Bi$_{3}$SbTe$_{6}$ in No. 166
functional: HSE06
calculated smallest direct gap: 0.71 eV

Ge$_{2}$O$_{7}$Sc$_{2}$ in No. 227
functional: HSE06
calculated smallest direct gap: 5.74 eV
calculated E$_{gap}$ with SO coupling: 5.63 eV